{"formula": "monoclinic K2SnAsH", "sg": "P21/m", "xc": "r²SCAN+rVV10 shifted to the HSE06 gap", "computed absorption threshold measured from the band-gap energy [eV]": 0.10, "threshold energy for direct absorption of 10 per micrometer [eV]": 2.45, "α_direct at λ = 589 nm [per μm]": 4.0, "ideal solar cell efficiency for a 0.5 μm thick absorber with direct absorption only [%]": 27.7}
{"formula": "rhombohedral Hf2Ta5Co6", "sg": "R-3m", "xc": "r2SCAN", "Hf 5d projected DOS at the Fermi level (states/eV per Hf atom)": 0.74, "Ta 5d projected DOS at the Fermi level (states/eV per Ta atom)": 0.78, "Co 3d projected DOS at the Fermi level (states/eV per Co atom)": 0.78}
{"formula": "tetragonal Sr2Pd4CuSb3", "sg": "P-4m2", "xc": "r2SCAN", "Sr 4d projected DOS at the Fermi level (states/eV per Sr atom)": 0.40, "Pd 4d projected DOS at the Fermi level (states/eV per Pd atom)": 0.33, "Cu 3d projected DOS at the Fermi level (states/eV per Cu atom)": 0.12, "Sb 5s projected DOS at the Fermi level (states/eV per Sb atom)": 0.042, "Sb 5p projected DOS at the Fermi level (states/eV per Sb atom)": 0.57}
{"formula": "rhombohedral MgAu2Zn4", "sg": "R-3m", "xc": "r2SCAN", "average Bader volume per Mg atom [Å^3]": 5.7, "average Bader volume per Au atom [Å^3]": 24.9, "average Bader volume per Zn atom [Å^3]": 15.1}
{"formula": "tetragonal ZrBi", "sg": "P4/nmm", "xc": "r²SCAN+rVV10", "ΔEf [eV atom⁻¹]": -0.46}
{"formula": "cubic Ca4GaAl", "sg": "F-43m", "xc": "r2SCAN", "number of interstitial electrons per formula unit": 0.32}
{"formula": "monoclinic Ca8Pd2Bi", "sg": "C2/m", "xc": "r2SCAN", "N(EF) including spin-orbit coupling [per eV per atom]": 0.56}
{"formula": "Cu2As2O7", "sg": "C2/c", "xc": "r2SCAN", "largest magnetic moment from the spin density integrated over an atomic sphere [μ_B]": 0.70, "energy of the lowest competing magnetic order relative to the lowest altermagnetic order [meV per magnetic atom]": -16}
{"formula": "orthorhombic SrMg5Ge2", "sg": "Immm", "xc": "r2SCAN", "unscreened Drude ħω_p [eV]": 2.55, "minimum principal-axis bare plasma energy ħω_p,min [eV]": 2.20, "lowest bulk plasmon energy [eV]": 12.06, "absorptance averaged over the solar spectrum in the opaque limit [%]": 46, "visible light transmission (VLT) through a 10 nm film [%]": 16, "spectral extent of optical hyperbolicity [eV]": 0.00}
{"formula": "cubic Ru2ZnSi", "sg": "Fm-3m", "xc": "r2SCAN", "mean atomic volume [Å^3/atom]": 12.7}
{"formula": "orthorhombic CaLaSn2", "sg": "Amm2", "xc": "r2SCAN", "C_abs/V of a small sphere in water (400–700 nm) [μm²/μm³]": 12, "C_abs/V of a small sphere in water (700–1350 nm) [μm²/μm³]": 6.9}
{"formula": "triclinic Pr7C3I10", "sg": "P-1", "xc": "r²SCAN+rVV10", "⟨q_Bader⟩(Pr) [e]": 1.62, "⟨q_Bader⟩(C) [e]": -1.41, "⟨q_Bader⟩(I) [e]": -0.71}